Computed values

Within HSE06, a vacancy of La next to interstitial H in hexagonal La2O3 (P-3m1) (in its lowest form at each charge) (remark: the pair may not be bound; not checked against measurements) is found to have a lowest principal value of the elastic dipole (positive if it expands the crystal) (charge -4, Fermi level at the valence band top) of 10.3 eV, a middle principal value of the elastic dipole (positive if it expands the crystal) (charge -4, Fermi level at the valence band top) of 20.5 eV and a highest principal value of the elastic dipole (positive if it expands the crystal) (charge -4, Fermi level at the valence band top) of 20.8 eV.
Bi-doped monoclinic ZrO$_2$ (P21/c) with Bi on 6.25% of cation sites and charge-compensating vacancies on 1.56% of O sites (0 GPa, Zr$_{30}$Bi$_2$O$_{63}$ quasirandom supercell, single configuration) was studied in r2SCAN+rVV10, where its density equals 6.100 g/cm³ and its effective polar phonon frequency equals 336 cm-1.
a freestanding TiO$_2$ thin film with (100) surfaces and 8 cation layers derived from the orthorhombic α-PbO$_2$-type structure (Pbcn) (indices based on a 4.5 × 5.5 × 4.9 Å unit cell, bare surfaces) was studied in one-shot HSE06 on r2SCAN+rVV10 orbitals and geometries (remark: not checked against measurements; one-shot gaps come out too wide in this compound; the k-mesh can miss a band edge), where its electron affinity (from the bulk band edge, mean of both faces) equals 4.24 eV.
an M-phase (P21/c) HfO$_2$ (110) film with 8 layers of metal ions and vacuum on both sides (each surface carrying 1 added HF per 38 Å²) was studied in one-shot HSE06 on r2SCAN+rVV10 orbitals and geometries (remark: not checked against measurements; sensitive to the arrangement of H; the k-mesh can miss a band edge), where its electron affinity (from the bulk band edge, mean of both faces) equals 2.73 eV.
The etch step (*Si)SiF3 → *SiF + SiF2(g) (SiF2 leaving; once the site has reacted with 2 HF) on Si(111) with a full layer of H, one on each top Si atom (A = 1.15 nm² per surface cell) was studied in transition-state theory on RPBE//r2SCAN+rVV10 (remark: r2SCAN+rVV10 missed its lab check on barriers), where its log10 of the rate constant of crossing the barrier in s⁻¹ (25 °C) equals -21.8, its log10 of the rate constant of crossing the barrier in s⁻¹ (250 °C) equals -6.6 and its log10 of the rate constant of crossing the barrier in s⁻¹ (600 °C) equals 1.5.
bond cleavage in CH$_3$OH* yielding CH$_3$O* and H* on the (0001) facet of Ru after preadsorption of 1.9 C5H4Et per nm² (lateral cell area: 1.59 nm²) was studied in RPBE//rev-vdW-DF2, where its activation barrier from the adsorbed reactant equals 1.12 eV and its reverse activation barrier from the separately adsorbed products equals 1.38 eV.
Within PBE0-D3(BJ)//ωB97X-D3(BJ), the gas-phase dissociation SiHBr2I → SiBr2I + H (remark: not checked against measurements) is found to have a bond dissociation energy at 0 K of 3.45 eV.
Within harmonic transition-state theory on RPBE//rev-vdW-DF2, the surface reaction Ta(NH$_3$)Br$_3$(a) → Ta(NH$_2$)Br$_3$(a) + H(a) on the N termination of ε-TaN(10$\bar{1}$1) is found to have a log10 of the forward rate constant in s⁻¹ (200 °C) of 3.7, a log10 of the forward rate constant in s⁻¹ (300 °C) of 5.2, a log10 of the forward rate constant in s⁻¹ (400 °C) of 6.3 and a log10 of the backward rate constant in s⁻¹ (300 °C, per site at unit coverages) of -3.3.
V$_{\mathrm{C}}$-V$_{\mathrm{C}}$ in cubic diamond (carbon) (charge +1, spin 1/2, about Cs symmetry, nucleus: C with 3 C at 1.49 to 1.51 Å, 2.64 Å from the atom with the most spin) was studied in DD-PBE0 on HSE06 geometries (remark: may be spin-contaminated), where its isotropic ¹³C hyperfine coupling a equals -76.5 MHz, its axial ¹³C hyperfine coupling b (A∥ = a + 2b) equals -26.9 MHz and its net spin on the atom (in its Voronoi cell) equals -0.266 electrons.
the gas-phase electron-impact dissociative ionization e + SO$_2$F$_2$ → SOF$_2$⁺ + O + 2e was studied in r2SCAN-D4//ωB97X-D3(BJ) (remark: not checked against measurements), where its thermochemical threshold energy at 0 K equals 16.19 eV.
Within PBEsol, the band of the scissor of SiH2 bonded to two Ge (one mode per cell) at the reacting site before the step Cl* + H* → HCl(g) (with both atoms from the first of two neighbouring top atoms that aren't dimerised (SiH-Cl and SiH-H); each site atom also has an outer H) on otherwise H-covered Ge(001)-2×1, with its top layer of Si (A$_{cell}$ = 2.6 nm²) (remark: not checked against measurements; rough, from few k-points) is found to have an infrared intensity (per cell, summed over both in-plane directions) of 4.8 km/mol.
the conversion of adsorbed NH$_3$ and adsorbed fluorine into adsorbed NH$_2$ and adsorbed HF on Ir(111) was studied in harmonic transition-state theory on rev-vdW-DF2 (remark: this method missed its lab check on barriers; a lower minimum lies just before the saddle), where its log10 of the forward rate constant in s⁻¹ (200 °C, per site at unit coverages) equals 5.1, its log10 of the forward rate constant in s⁻¹ (300 °C, per site at unit coverages) equals 6.6 and its log10 of the forward rate constant in s⁻¹ (400 °C, per site at unit coverages) equals 7.6.
a free-standing (011) film of 7 cation layers cut from polar orthorhombic (Pca21) ZrO2 (polar axis c, bare) was studied in r2SCAN+rVV10 (remark: not checked against measurements; it may have no barrier to the lower form; only metastable), where its spacing between cation layers 1 and 2 (counted from the polarization's positive face) equals 1.358 Å, its spacing between cation layers 2 and 3 (counted from the polarization's positive face) equals 2.047 Å, its spacing between cation layers 3 and 4 (counted from the polarization's positive face) equals 1.760 Å, its spacing between cation layers 4 and 5 (counted from the polarization's positive face) equals 1.759 Å, its spacing between cation layers 5 and 6 (counted from the polarization's positive face) equals 1.956 Å and its spacing between cation layers 6 and 7 (counted from the polarization's positive face) equals 1.511 Å.
Within LDA, a 3-layer stack of InSe in AbbA CaaC AbbA stacking (stacking written from the bottom layer up, anion sites capitalized, field-effect doping with two symmetric gates, 300 K electronic temperature, no relaxation upon doping) (remark: not checked against measurements) is found to have a share of the carriers on layer 1 from the bottom with 0.3×10¹³ holes per cm² of 0.26, a share of the carriers on layer 2 from the bottom with 0.3×10¹³ holes per cm² of 0.48, a share of the carriers on layer 3 from the bottom with 0.3×10¹³ holes per cm² of 0.26, a share of the carriers on layer 1 from the bottom with 0.3×10¹³ electrons per cm² of 0.33, a share of the carriers on layer 2 from the bottom with 0.3×10¹³ electrons per cm² of 0.34 and a share of the carriers on layer 3 from the bottom with 0.3×10¹³ electrons per cm² of 0.33.
antiperovskite AlY$_3$C (r2SCAN-relaxed structure) was studied in HSE06 + Boltzmann transport with a constant mean free path (remark: the same calculation in r2SCAN missed its lab check; its Fermi surface is small, so slight doping could change this greatly), where its apparent carrier density from the size of the mean Hall coefficient at 295 K equals 0.0402 ×10²² cm⁻³ and its Hall mobility at 295 K per nm of mean free path equals 7.36 cm²/(V s).
O vacancy in the vicinity of the a-InGa$_3$Zn$_2$O$_8$/a-HfO$_2$ interface (z = 4.1 Å into a-InGa$_3$Zn$_2$O$_8$ (z = 0 at interface 1), bonding neighbors: 1 Ga, 2 In, E$_F$ = 0 at the a-InGa$_3$Zn$_2$O$_8$ VBM, O$_2$ molecules as chemical potential reference) was studied in HSE06 (remark: one site in one model; a nearby site is lower; a lower structure may be missing; not checked against measurements), where its formation energy (charge +2) equals -2.45 eV.